First-principles data

crystal & space group & case & method & remark & density of states within about 0.2 eV of the Fermi energy [states/eV per atom] \\
\hline
CoAl7 & P2/m & (110) surface, 7.2 Å film & GGA-PBEsol & doubtful & 0.574 \\